According to PBE0-D3(BJ)//ωB97X-D3(BJ), Br⁻ production by DEA to gas-phase BFBr with BF as the neutral fragment (remark: not checked against measurements) has a thermochemical threshold at 0 K of -0.86 eV.
According to PBE0-D3(BJ)//ωB97X-D3(BJ), the gas-phase ion-pair formation e⁻ + Si(OH)2(OMe)2 → Si(OH)2(OMe)⁺ + OCH3⁻ + e⁻ (remark: not checked against measurements) has a thermochemical threshold at 0 K of 10.20 eV.
According to ωB97M-V//ωB97X-D3(BJ), the gas-phase dissociative electron attachment e⁻ + ZnEt2(NCMe) → ZnEt(NCMe) + C2H5⁻ (NCMe: acetonitrile) (remark: not checked against measurements) has a thermochemical threshold at 0 K of 3.17 eV.
According to ωB97M-V//ωB97X-D3(BJ), the gas-phase ion-pair formation e⁻ + MoEtCl → MoCl⁻ + C2H5⁺ + e⁻ (remark: not checked against measurements; a ground state's spin is unsure) has a thermochemical threshold at 0 K of 9.34 eV.
According to B2GP-PLYP-D3(BJ)//ωB97X-D3(BJ), I⁻ production by DEA to gas-phase SiFBrI with SiFBr as the neutral fragment (remark: not checked against measurements) has a thermochemical threshold at 0 K of -1.54 eV.
According to CCSD(T)//ωB97X-D3(BJ), the gas-phase dissociative ionization e⁻ + C6H5Cl → C6H4Cl (SMILES Clc1[c]cccc1) + H⁺ + 2 e⁻ (parent molecule: chlorobenzene) has a thermochemical threshold at 0 K of 18.48 eV.
According to B2GP-PLYP-D3(BJ)//ωB97X-D3(BJ), the gas-phase reaction e + BOCl2 → BCl2 + O⁺ + 2e (remark: not checked against measurements) has a thermochemical threshold at 0 K of 19.34 eV.
According to r2SCAN-D4//ωB97X-D3(BJ), the gas-phase DEA pathway of AlF(OH)2 with AlF(OH)⁻ as the ionic fragment and OH as the neutral fragment (remark: not checked against measurements) has a thermochemical threshold at 0 K of 3.79 eV.
According to B2GP-PLYP-D3(BJ)//ωB97X-D3(BJ), the gas-phase dissociative electron attachment e⁻ + BH2(PH3) → BH2⁻ + PH3 (remark: not checked against measurements; a ground state's spin is unsure) has a thermochemical threshold at 0 K of 1.33 eV.
According to r2SCAN-D4//ωB97X-D3(BJ), the gas-phase dissociative ionization e⁻ + 4-NCC6H4NH2 → C7H4N (SMILES N#Cc1cc[c]cc1) + NH2⁺ + 2 e⁻ (parent molecule: 4-aminobenzonitrile) has a thermochemical threshold at 0 K of 15.39 eV.
According to B2GP-PLYP-D3(BJ)//ωB97X-D3(BJ), Cl⁻ production by DEA to gas-phase CCl2Br with CClBr as the neutral fragment (remark: not checked against measurements) has a thermochemical threshold at 0 K of -0.57 eV.
At the ωB97M-V//ωB97X-D3(BJ) level, the reaction CClBr2I(g) + e⁻ → CBr2I⁺(g) + Cl(g) + 2e⁻ shows a thermochemical threshold at 0 K of 10.60 eV.
According to r2SCAN-D4//ωB97X-D3(BJ), the reaction SbHF2(g) + e⁻ → SbF2⁺(g) + H(g) + 2e⁻ (remark: not checked against measurements) has a thermochemical threshold at 0 K of 11.33 eV.
At the B2GP-PLYP-D3(BJ)//ωB97X-D3(BJ) level, the gas-phase ion-pair formation e⁻ + SnH3(OMe) → SnH2(OMe)⁺ + H⁻ + e⁻ (remark: not checked against measurements) shows a thermochemical threshold at 0 K of 9.80 eV.
At the r2SCAN-D4//ωB97X-D3(BJ) level, the gas-phase dissociative electron attachment e⁻ + Fe(NO)2 → Fe(NO) + NO⁻ (remark: not checked against measurements; a ground state's spin is unsure) shows a thermochemical threshold at 0 K of 2.52 eV.
According to PBE0-D3(BJ)//ωB97X-D3(BJ), the gas-phase ion-pair formation e⁻ + SeH(OMe) → SeH⁻ + OCH3⁺ (rearranged) + e⁻ (remark: not checked against measurements) has a thermochemical threshold at 0 K of 7.29 eV.